| formula | space group | functional | result |
|---|---|---|---|
| GaAl3As2PSb | Cm | HSE06 hybrid DFT | mass per unit volume 3.959 g/cm^3; average nearest-neighbor distance 2.452 Å; cell parameter a 8.131 Å; lattice parameter b 8.137 Å; c-axis lattice parameter 5.746 Å; conventional-cell β 90.04 ° |
| Ag₂Au₄Ca | I4/mmm | r2SCAN meta-GGA | mass per unit volume 12.65 g/cm^3; average nearest-neighbor distance 2.814 Å; cell parameter a 7.141 Å; c-axis lattice parameter 5.373 Å; average Ca-site bond length (12 nearest neighbors) 3.249 Å |
| ordered In₀.₅Ga₁.₅Ge₂O₇ | R-3m | HSE06 hybrid DFT | mass per unit volume 6.506 g/cm^3; average nearest-neighbor distance 1.904 Å; cell parameter a 6.741 Å; c-axis lattice parameter 16.32 Å; mean In–neighbor distance (2 nearest neighbors) 2.199 Å; mean Ga–neighbor distance (2 nearest neighbors) 2.014 Å |
| Ba2SrTeS2 | Cm | HSE06 hybrid DFT | mass per unit volume 4.448 g/cm^3; average nearest-neighbor distance 3.175 Å; cell parameter a 23.87 Å; lattice parameter b 4.586 Å; c-axis lattice parameter 8.018 Å; conventional-cell β 109.5 ° |